Computed values

formula  system  functional  remark  result
hydrogen-passivated Ge(100)-2×1 surface with one hydrogen atom on each dimer atom  etch step F2(g) → F (on a further Ge and a further Ge) + F (on the site's neighbour Ge), with the surface's Ge-Ge parted (the first reaction of F2 near the Ge-Ge back bond of (*Ge)2(*GeH)GeF), 1.28 nm² cell  r2SCAN+rVV10  -  ZPE correction to the reaction energy (separated reactants → product) 0.03 eV
F-covered monoclinic HfO2(-111), 18.3 F atoms/nm²  ligand transfer F* + CF3COOH → CF3COO* + HF, which hands CF3COO to a top Hf atom (originally bonded to 5 F and 3 O), 1.31 nm² cell  r2SCAN+rVV10  the ligand ends on another atom; the starting site has a lower form; the surface is metastable, as it has a lower form  zero-point contribution to the reaction energy with reactants and products both at infinite separation -0.07 eV